DFT results

| Compound | Space group | System | Method | E_int of the pair (< 0 for attraction) [eV] |
|---|---|---|---|---|
| hexagonal Pt12HfIn7 | P-6m2 | close dopant pair | CHGNet 0.3.0 (machine-learned potential) | 0.130 |